DFT results

We ran r2SCAN with HSE06 band edges on interstitial Ta in α-Si3N4 [P31c] (in the growth that favours it most) (remark: further charges may be stable) and found that its defect formation energy at the valence band maximum (q = -1) is 12.80 eV, its defect formation energy at the valence band maximum (q = -2) is 18.40 eV and its defect formation energy at the valence band maximum (q = -3) is 23.86 eV.